DFT results

| Compound | Space group | Case | Theory | Remark | m$_{e}$* [m₀] |
|---|---|---|---|---|---|
| InAlTe3 | Cc | - | DFT-PBEsol | - | 0.25 |
| BaAg2SiSe2Te2 | C2 | - | TASK | - | 0.47 |
| orthorhombic ScInS$_{3}$ | Cmc2$_{1}$ | free-standing 2D crystal, thickness of 2 layers | HISS | - | 0.65 |
| K2Rh2Se3S | Cm | - | DFT-PBEsol | doubtful | 0.51 |
| orthorhombic Ca$_{2}$MgWN$_{4}$ | Pmn2$_{1}$ | - | TASK | - | 1.72 |
| SrPS4 | P-1 | - | DFT-PBEsol | doubtful | 1.65 |
| monoclinic Hg$_{2}$MgCd$_{5}$Te$_{8}$ | Pm | - | HLE16 | - | 0.11 |
| Al4Se3S3 | Cm | - | r2SCAN+rVV10 | - | 0.54 |